Simulation summary

Crystal  System  Functional  Remark  Result
aminated monoclinic HfO2(001), with 3.8 bridging NH2 and 3.8 bridging OH per nm²  O atom (bonded to H and C; donating an H bond to O) of intact adsorbed HCOOH, coverage 0.95 per nm²  PBEsol ΔSCF on r2SCAN+rVV10 geometries  not checked against measurements; the surface is metastable, as it has a lower form; at best metastable, as a reacted form is lower  O 1s CLS vs. gaseous HCOOH (O site bonded to H and C) -2.08 eV
monoclinic HfO2(001)/amorphous SiO2 stack  O atom (bonded to 1 Si at 1.64 Å and 2 Hf at 2.17 to 2.27 Å; 2.1 Å from the defect's centre; 0.1 Å into the monoclinic HfO2 from the interface) at an O vacancy (charge +2; 0.7 Å into the monoclinic HfO2 from the interface) in a stack  PBEsol ΔSCF on HSE06 geometries  atoms' shifts narrowly missed their lab check; one small model of the interface  XPS binding-energy shift of O 1s from the same atom's defect-free value 1.24 eV; O 1s core-level shift in the initial-state approximation, with respect to the same atom in the absence of the defect 1.35 eV; final-state component of the O 1s CLS vs. the same atom in the defect-free cell -0.11 eV